Computed values

Calculations on the hexagonal close-packed Y(11-20) surface (7.2 Å thick) with PET-MAD-S 1.6 (machine-learned potential) yield a specific surface energy of 1.13 J m-2.
With PET-OMAD-S (machine-learned potential), we obtain for the N3VZr2(10-10) surface (P-3m1) (8.1 Å thick) a specific surface energy of 2.48 J m-2.
With GGA-PBEsol, we obtain for the NbO4Ti(100) surface (I-4m2) (7.8 Å thick) a specific surface energy of 0.66 J m-2.
With GGA-PBE, we obtain for the HfN2Ti(110) surface (P4/mmm) (4.4 Å thick) (remark: doubtful: it includes the strain energy of another functional's geometry) a specific surface energy of 1.30 J m-2.
Calculations on the β-P2W(010) surface (16.6 Å thick) with MACE-MPA-0 (machine-learned potential) yield a specific surface energy of 1.20 J m-2.
With SevenNet-l3i5 (machine-learned potential), we obtain for the AlMn2Ta(110) surface (Fm-3m) (6.3 Å thick) a specific surface energy of 2.04 J m-2.
Calculations on the (11-20) surface of Ti2PBr (P-6m2) (10.1 Å film) with SevenNet-l3i5 (machine-learned potential) yield a specific surface energy of 1.03 J m-2.
With GGA-PBEsol, we obtain for the AgCuIn2S4(100) surface (I-4) (11.2 Å thick) a specific surface energy of 0.81 J m-2.
With r²SCAN, we obtain for the Cu5Ni(100) surface (C2/m) (6.1 Å thick) a specific surface energy of 1.65 J m-2.
Calculations on the (100) surface of MnCoSi (Pnma) (11.2 Å film) with GGA-PBEsol yield a specific surface energy of 2.57 J m-2.
Calculations on the HfNiSi(110) surface (F-43m) (8.1 Å thick) with rev-vdW-DF2 (remark: doubtful: it includes the strain energy of another functional's geometry) yield a specific surface energy of 2.61 J m-2.
With r²SCAN, we obtain for the C2SiSn(10-10) surface (P63mc) (14.5 Å thick) (remark: doubtful: it includes the strain energy of another functional's geometry) a specific surface energy of 1.81 J m-2.